Within HSE06, YAlC (1 1 0) in Cmcm (thickness t = 16.2 Å) (remark: doubtful: it includes the strain energy of another functional's geometry) is found to have a surface energy of 2.25 J/m2. Within PBEsol, Ta2Pd (0 0 1) in Fmmm (thickness t = 12.8 Å) is found to have a density of states within about 0.2 eV of the Fermi level of 0.965 states/eV per atom. Within HISS, PtCu6 (0 0 1) in I4/mmm (thickness t = 11.4 Å) is found to have a density of states within about 0.2 eV of the Fermi level of 0.241 states/eV per atom. In2Se5 in C2/m was studied in B3PW91, where its calculated band gap equals 1.93 eV. Within r2SCAN, the (100) surface of Rb2MnHgCl6 in Fm-3m (14.4 Å film) (remark: not the ground state) is found to have an electron affinity of 5.16 eV. Within PET-OMat-S (machine-learned potential), dichromium carbide in Fddd is found to have a formation energy of 0.00 eV/atom. Within HSE06, a gold-for-palladium substitution in SrPd4Al8 in C2/m (1 out of 8) is found to have a density of states within about 0.4 eV of the Fermi level of 0.221 states/eV per atom. Within PET-OMAD-S (machine-learned potential), an yttrium-for-lanthanum substitution in LaAl4 in Immm (1 out of 5) is found to have a substitution energy of 0.07 eV.